We ran HSE06 on r²SCAN+rVV10 geometries on wurtzite AlN with Ca on 8.33% of the cation sites and Hf on 8.33% of the cation sites (stress-free, one quasi-random Al40Ca4Hf4N48 cell) (remark: this method missed its lab check) and found that its calculated electronic band gap (counting any defect levels) is 3.7 eV.
We ran LAK on r²SCAN geometries on an O atom (bonded to 1 Ga and 2 Zn; to 1 Ga and 3 Zn without the defect; 3.08 Å from the defect) at an O vacancy (charge +2; the missing O was bonded to 2 Ga and 2 Zn; nearest metals Ga at 2.1 Å, Zn at 2.4 Å, Zn at 2.8 Å, Ga at 3.0 Å and Zn at 3.4 Å) in amorphous gallium-zinc oxide (1:2 Ga:Zn) (remark: such values missed their lab check; a learned potential made the glass; includes a lasting rearrangement of the glass) and found that its ¹⁷O quadrupolar coupling constant C_Q is 2.78 MHz.
We ran r²SCAN with HSE06 band edges + a hydrogenic model with r²SCAN's band mass on B in an interstitial position (B_i) in zinc-blende SiC (remark: a lower state may be missing) and found that its (+/0) CTL above the VBM is 2.19 eV and its (+/0) CTL below the CBM is 0.04 eV.
When a surface Pd atom (bonded to 9 Pd, and to Si of the adsorbate; 0.1 Å above the adsorbate-free surface's top heavy atom) beside the adsorbed product of the step SiMe3(NMe2) → SiMe3* + NMe2* on adsorbate-free Pd (111) facet (coverage 0.95 per nm²) is calculated with r²SCAN+rVV10 (remark: the product may have lower forms), the smallest bonded Pd–Pd distance is 2.74 Å, the longest Pd–Pd bond is 2.81 Å and the Pd–Si bond length to the adsorbate is 2.30 Å.
We ran harmonic transition-state theory on optB88-vdW//rev-vdW-DF2 on the surface step TaBr2* + H* ⟶ TaBr* + HBr* on TaSi2(10-12) terminated by Si (remark: the same calculation in rev-vdW-DF2 missed its lab check on barriers) and found that its log10 of the forward rate constant in s⁻¹ at 200 °C, per site at unit coverages is -3.0, its log10 of the forward rate constant in s⁻¹ at 300 °C, per site at unit coverages is -0.2, its log10 of the forward rate constant in s⁻¹ at 400 °C, per site at unit coverages is 1.8 and its log10 of the backward rate constant in site⁻¹ s⁻¹ at 300 °C and unit coverages is 11.2.
When a Cl atom (in CH3Cl2Si; bonded to Si) of reacted SiMeCl3 (split into CH3Cl2Si (on Ir) and Cl (on Ir)) on adsorbate-free Ir (111) facet (coverage 0.98 per nm²) is calculated with r²SCAN+rVV10 (remark: other products may be lower), the internuclear distance of the chlorine-silicon bond is 2.08 Å and the height z (z = 0 at the top heavy atom of the adsorbate-free surface) is 3.3 Å.
When CH3CH* → CH2CH* + H* on the Si-terminated (10-11) surface of hexagonal MoSi2 is calculated with harmonic transition-state theory on RPBE//rev-vdW-DF2, the lg(k_fwd/s⁻¹) at 200 °C is 1.0, the lg(k_fwd/s⁻¹) at 300 °C is 3.0, the lg(k_fwd/s⁻¹) at 400 °C is 4.5 and the log10 of the backward rate constant in site⁻¹ s⁻¹ at 300 °C and unit coverages is 6.1.
When the F–Mg complex (F_O–Mg_Si) in alpha-quartz SiO2 (charge 0, spin 1/2, about C1 symmetry, nucleus: O with 2 Si at 1.60 to 1.62 Å, 2.56 Å from the atom with the most spin) is calculated with HSE06 (remark: HSE06, which gave the structure, may spread the hole too far), the principal component of A(¹⁷O) with the smallest absolute value is 0.12 MHz, the intermediate-magnitude principal value of the ¹⁷O hyperfine tensor is -0.18 MHz, the ¹⁷O principal hyperfine coupling constant (largest in magnitude) is -21.8 MHz and the core correction A1c to the ¹⁷O Fermi-contact hyperfine coupling is 5.71 MHz.
We ran ωB97M-V//ωB97X-D3(BJ) on the gas-phase dissociative ionization e⁻ + Si(OMe)3(OAc) → Si(OMe)2(OAc) + OCH3⁺ (rearranged) + 2 e⁻ (remark: not checked against measurements) and found that its thermochemical reaction threshold ΔE(0 K) is 12.15 eV.
When a Ga atom (bonded to 4 O; 3.30 Å from the defect) at interstitial H (charge -1; as a hydroxyl; nearest metals In at 2.7 Å, In at 2.7 Å, In at 2.7 Å, Ga at 2.8 Å and In at 3.2 Å) in amorphous indium-gallium oxide (3:1 In:Ga) is calculated with r²SCAN (remark: not checked against measurements; a learned potential made the glass; metals trap two of the electrons, and in HSE06 such forms are almost never as stable as charge +1; includes a lasting rearrangement of the glass; without the cell's charged background, about 0.2 eV higher per unit of positive charge; with the core hole its sign may differ), the Ga 1s BE shift (initial state only) vs. mean Ga BE of the defect-free film is 0.25 eV and the initial-state Ga 1s core-level shift (CLS) from the same atom's binding energy in the pristine structure is 0.17 eV.
We ran transition-state theory with Eckart tunneling on PW6B95-D3(BJ)//ωB97X-D3(BJ) on the gas-phase protolysis Ni(CH2CHCH2)Cp + N2H4 → Ni(NH2NH)Cp + CH3CHCH2 (remark: the same calculation in ωB97M-V missed its lab check on rates) and found that its log₁₀ of the second-order rate constant (cm³ molecule⁻¹ s⁻¹) in the infinite-pressure limit at 100 °C is -24.6, its log₁₀ of the second-order rate constant (cm³ molecule⁻¹ s⁻¹) in the infinite-pressure limit at 200 °C is -22.5, its log₁₀ of the second-order rate constant (cm³ molecule⁻¹ s⁻¹) in the infinite-pressure limit at 300 °C is -21.1 and its log₁₀ of the second-order rate constant (cm³ molecule⁻¹ s⁻¹) in the infinite-pressure limit at 400 °C is -20.0.
When gaseous RhOI (name: iodooxorhodium) is calculated with B2GP-PLYP-D3(BJ)//ωB97X-D3(BJ) (remark: not checked against measurements; a ground state's spin is unsure), the AIE is 9.28 eV.
When the aqueous species AlF3(OH)⁻ (tetrahedral, singlet) is calculated with ωB97M-V/SMD//B3LYP-D4 with no outer waters, the WBI(Al–F) is 0.53 and the Al–hydroxido Wiberg BO is 0.63.
When [Cu(H2O)4]⁺(aq) + C5H5N(aq) ⇌ [Cu(C5H5N)(H2O)2]⁺(aq) + 2 H2O (ligand, in any protonation state: pyridine) is calculated with r²SCAN-D4/SMD//B3LYP-D4 with no outer waters (remark: the same calculation in ωB97M-V/SMD missed its lab check; the method's mean absolute error on like measurements is 8.8 log units), the binding constant expressed as log10 K at 25 °C is 7.9.
When solute C at the coherent Ir(111)/Ru(0001) heterointerface (one solute atom per 0.77 nm², matched at 1:1 surface cells, rotated by 0°, Ru strained by 0.5% and 0.5%) is calculated with RPBE (remark: not checked against measurements; an idealized interface, with no sites tried inside the Ru), the ΔE_seg for the lowest-energy segregation site, bulk Ir interstitial reference (negative = attractive) is -0.44 eV.
When tetragonal Hf0.5Zr0.5O2:Ce (P42/nmc, Ce at 6.25% of cations) (clamped to the polar phase's (001) plane at -3% biaxial strain, in its own lowest orientation, one quasi-random Hf15Zr15Ce2O64 cell) is calculated with r²SCAN (remark: not checked against measurements), the ε∞ (mean) is 5.04.
We ran HSE06 (relaxed in HSE06) on interstitial oxygen in low-density amorphous InGaZnO4 (5.24 g/cm³) (at a site where it rests at charge 0 as a peroxide ion, with O bonded to Ga at 1.91 Å, Ga at 1.95 Å, and O bonded to In at 2.17 Å) (remark: a learned potential made the glass; not checked against measurements, and a related check on crystals missed; one site in one model) and found that its (0/2-) CTL above the VBM is 1.64 eV.
We ran PBE0-D3(BJ)//ωB97X-D3(BJ) on the gas-phase DEA reaction C2F3Br + e⁻ → C2F3 + Br⁻ (parent molecule: bromotrifluoroethylene) (remark: not checked against measurements) and found that its thermochemical reaction threshold ΔE(0 K) is 0.21 eV.
When the reaction Al(N(CH3)2)Cl2* → Al(N(CH3)2)Cl* + Cl* on Al/Rh-terminated RhAl(110) is calculated with harmonic transition-state theory on optB88-vdW//rev-vdW-DF2 (remark: the same calculation in rev-vdW-DF2 missed its lab check on barriers), the lg(k_fwd/s⁻¹) at 200 °C is 11.2, the lg(k_fwd/s⁻¹) at 300 °C is 11.5, the lg(k_fwd/s⁻¹) at 400 °C is 11.7, the log10 of the backward rate constant in site⁻¹ s⁻¹ at 300 °C and unit coverages is 10.2 and the common logarithm of the reaction probability per molecule striking the surface from the gas at 300 °C is 0.0.
When polar orthorhombic (Pca21) HfO2 with La on 6.25% of the cation sites and Nb on 6.25% of the cation sites ((001) film at +2% biaxial strain, one quasi-random Hf28La2Nb2O64 cell) is calculated with r²SCAN (remark: not checked against measurements), the unit-cell parameter a is 5.382 Å, the lattice parameter b is 5.172 Å and the c-axis lattice parameter is 5.047 Å.
We ran r²SCAN on r²SCAN+rVV10 geometries on one H2 molecule in sp²-bonded amorphous BN (at one cell's lowest site, centred 2.85 Å from the nearest atom of the undisturbed glass, closest contact H to B 2.69 Å) (remark: not checked against measurements; the glass is a bond-switching model; for the intact gas, which may also react with the glass) and found that its E_sol (vs. free gas, < 0 if bound) is -0.05 eV.
When an isolated system of two neutral strontium atoms (lowest electronic state found, relative to the separate atoms) is calculated with scalar-relativistic ωB97M-V (remark: not checked against measurements), the interatomic potential at 2.2 Å is 5.592 eV, the interatomic potential at 2.4 Å is 3.921 eV, the interatomic potential at 2.6 Å is 3.046 eV, the interatomic potential at 2.8 Å is 2.370 eV, the interatomic potential at 3 Å is 1.839 eV and the interatomic potential at 3.25 Å is 1.066 eV.
When chlorine substituting for oxygen in amorphous indium gallium zinc oxide (In:Ga:Zn = 4:1:1) (at an O site originally bonded to Zn at 2.02 Å, In at 2.16 Å, In at 2.16 Å, In at 2.39 Å) is calculated with HISS (remark: a learned potential made the glass; not checked against measurements; one site in one model), the (+/-) CTL below the CBM is -0.71 eV.
We ran ωB97M-V//ωB97X-D3(BJ) on the gas-phase DEA channel ScI2(OH) + e⁻ → ScI2 + OH⁻ (remark: not checked against measurements; unsure, as CCSD(T) disagrees) and found that its thermochemical reaction threshold ΔE(0 K) is 3.60 eV.
We ran rev-vdW-DF2 with HSE06 band edges on As in an interstitial position (As_i) in YAG (Y3Al5O12) (with the pure elements as reservoirs) (remark: a lower state may be missing; an unsure finite-size correction; not checked against measurements) and found that its midgap formation energy is 6.30 eV and its ground-state defect charge for EF − EV = Eg/2 is 3 e.
We ran r²SCAN+rVV10 on La in place of Hf at the 180° domain wall on (100) in polar orthorhombic (Pca21) HfO2 (with the tetragonal pattern kept and the polar layers in register, charge -1, defect at (0.5, 0, 0.5) of the non-polar parent's cell, one defect per 51 Å² of wall) and found that its shortest bond distance around La at the energetically preferred domain-wall site is 2.22 Å, its Bader charge of La at its most stable site at the domain wall is 2.14 e, its distance from La to its nearest bonded neighbour in the preferred domain is 2.21 Å and its Bader charge on La in the energetically favoured domain is 2.14 e.
We ran transition-state theory on r²SCAN+rVV10 on MoCl5 adsorbed on a full inhibitor layer of acetic acid (bound by AcOH → C2H3O2* + ½ H2; 7.2 per nm²), less one molecule per cell, on bare Pt(111) (1.67 nm² cell, gas at 10 Pa) (remark: not checked against measurements; each molecule is taken to wait as the bound ion; the adsorbed precursor is ionized, so this holds only at about one per cell; with estimated vibrations) and found that its log10 of the equilibrium fractional coverage by the intact molecule at 400 °C, ignoring reactions is -1.6.
When the elementary step C2H6* → 2CH3* on silicon-terminated IrSi(011) (indexed with b < a < c) is calculated with RPBE//rev-vdW-DF2 (remark: not checked against measurements), the ΔE of reaction with adsorbates at infinite separation is -0.84 eV.
When the etch step *MoOF2 + *F → MoOF3(g) (the Mo is an adatom, and takes F from the terrace) on Mo(110) with 8.0×10¹⁴ F/cm² on its terrace (1.12 nm² cell) is calculated with rev-vdW-DF2//r²SCAN+rVV10 (remark: not checked against measurements; the open-shell product is less sure), the E_rxn to the isolated products is 3.57 eV.
We ran ωB97M-V/C-PCM//B3LYP-D4 on the aqueous reaction HF + H8N4Si2 (SMILES N[Si]1(N)N[SiH2]N1) → SiF(NH2)2(NHSiH2NH2) (undissociated molecules at 1 mol/L in pure water, no explicit solvent) (remark: checked against only a few measurements) and found that its Gibbs free energy of reaction at 25 °C is -130.6 kJ mol⁻¹.
When electron-induced heterolytic cleavage of gas-phase CuH into the Cu cation and the H anion is calculated with B2GP-PLYP-D3(BJ)//ωB97X-D3(BJ) (remark: not checked against measurements), the thermochemical reaction threshold ΔE(0 K) is 9.91 eV.
We ran binary-encounter-Bethe (BEB) theory on Hartree-Fock orbitals with an ωB97M-V threshold on gaseous MeN=CH2 (name: N-methylmethanimine) and found that its peak total electron-impact ionisation cross-section is 7.23 Å².